Computed values

formula	space group	system	method	remark	result	lab value
VCu	P4/nmm, tetragonal	-	r²SCAN	-	V/N 13 Å³/atom	-
Na₃Mg₂SbS₆	C2/m, monoclinic	-	HSE	-	computed E_g^dir 2.20 eV; theoretical density 2.98 g/cm^3; energy relative to competing phases -2 meV/atom	-
CsNO₃	Pmmn, orthorhombic	-	rev-vdW-DF2	-	heat of formation -1.1 eV per atom	CsNO3 (P31): formation enthalpy -118.11 kcal/mol, or -1.0244 eV/atom (298 K)
SrMgGe	Pnma, orthorhombic	(102) slab	r²SCAN	-	surface energy γ 0.8 J m⁻²	-
Y2BC2	I4/mmm	-	GGA-PBEsol	-	V/N 14 Å³/atom	-
beta-TaON	P21/c	-	Boltzmann equation in r²SCAN	-	fractional contribution of intermode tunnelling to κ_ph at room temperature from the phonon Boltzmann equation in r2SCAN 1.27 %; κ_L anisotropy (max/min) at room temperature from the r²SCAN phonon BTE 1.09; minimum principal component of κ_ph(300 K) from the BTE at the r²SCAN level 23.12 W/(m·K); r2SCAN BTE mode-averaged phonon linewidth normalized by frequency at room temperature 0.87 %; average lattice thermal conductivity at room temperature (r2SCAN) 24.4 W/(m·K)	-
AgMg2GaS4	I-42m	-	G0W0 from r²SCAN	-	G0W0 Fermi surface complexity factor for holes 3.3; minimum directional hole effective mass (G₀W₀) 2.08 m_0; maximum directional hole effective mass (G₀W₀) 4.43 m_0; assured G₀W₀ valence-band complexity factor 3.3; assured hole density-of-states effective mass (G0W0) 5.57 m_0	-
TiTe	Pnma, orthorhombic	-	r²SCAN	-	maximum local moment m_max 1.07 μB; magnetic polarization J 0.00 T; Fermi-level spin polarization magnitude 0.00 %; min(E_non-FM) − E_FM -32 meV per magnetic atom	-
AlSiCN	Pmn2₁, orthorhombic	-	optB86b-vdW	-	net magnetization 0.0 μB/atom	-
NdFeCoSi₂	I4̄m2, tetragonal	-	r²SCAN	4f moments left out	maximum local moment m_max 1.21 μB; magnetic polarization J 0.04 T; Fermi-level spin polarization magnitude 18 %; min(E_non-FM) − E_FM -98 meV per magnetic atom	-
ScTi2Sn	Cmcm	(010) surface	r²SCAN	-	WF 3.3 eV	-
Sr₂B₂O₅	P2₁/c, monoclinic	gap: HSE06, wavelength: 589, thickness: 500	an independent-particle absorption spectrum (r²SCAN, shifted to HSE06's gap)	-	computed absorption onset offset E_onset − E_g 0.72 eV; refractive index at 589 nm 1.65; birefringence at 589 nm 0.072	-
Ag2HgSiSe2S2	C2	-	r²SCAN+rVV10	-	heat of formation -0.3 eV per atom	-
Sr₂ZnAl	R3m, rhombohedral	-	r²SCAN	-	intermediate principal plasma energy normalized to the largest 0.94; solar absorptance of a flat surface 38 %; visible light transmittance of a film 10 nm thick 52 %; quasi-static Q_LSPR (−ε_1/ε_2) at 633 nm 1.02; reflectance at 633 nm 65 %; polarised reflectance contrast ΔR at 633 nm 11 points	-
ZrTi2SnN	Cmcm	-	r²SCAN	-	lowest principal resistivity ρ_min at room temperature (phonon scattering only) 22.69 micro-ohm cm; resistivity anisotropy ρ_max/ρ_min 4.39; phonon-limited resistivity at 77 K from the Ziman formula (r2SCAN) 5.55 micro-ohm cm; phonon-limited (1/ρ)(dρ/dT) at room temperature from r2SCAN 0.389 % per K; Drude momentum relaxation time at room temperature calculated with r²SCAN 12.0 fs; Drude plasma frequency calculated with r2SCAN 3.00 eV	-
LiSnAs	P6₃mc, hexagonal	-	r²SCAN+rVV10	-	theoretical density 4.33 g/cm^3; energy relative to competing phases 53 meV/atom; cohesive energy 3.09 eV per atom	-
HgCdS₂	P3m1, trigonal	-	r²SCAN	-	optical dielectric constant calculated with r2SCAN 7.25	-
Cd₄ZnO₅	R3m, rhombohedral	-	r²SCAN	-	largest principal value of the r2SCAN BTE lattice thermal conductivity tensor at room temperature 7.62 W/(m·K)	-
Ba₂La₂MgTi₃O₁₂	P1, triclinic	-	r²SCAN	-	heat of formation -3.5 eV per atom	-
Hf₂CSb	P6₃/mmc, hexagonal	-	r²SCAN	-	net magnetization 0.0 μB/atom	-
Ba₃Al₃P₅	R3̄c, rhombohedral	-	r²SCAN+rVV10	-	net magnetization 0.0 μB/atom	-
Pb2SnO4	P42/mbc	-	r²SCAN+rVV10	-	net magnetization 0.0 μB/atom	-
Ti4WN4	I4/m	-	Ziman's formula (on r²SCAN's electron-phonon coupling, with PBEsol's spin-orbit correction)	-	temperature coefficient of the phonon-limited resistivity at room temperature (r2SCAN, with any spin-orbit correction) 0.438 % per K	-
MnGeF₆	Fm3̄m, cubic	gap: HSE06, wavelength: 193, thickness: 500	r²SCAN+U with independent particles and HSE06's gap, at long wavelengths	-	independent-particle refractive index in the long-wavelength limit 1.41; long-wavelength birefringence in the independent-particle approximation 0.002	-